According to r²SCAN, germanium at the boron position (site 2 of 6) in AlB₆N₄P₃ [R3m] (16.7% Ge) has an average distance from the dopant site to its nearest neighbor of 2.007 Å and a relative change in volume per atom of 11.82 %.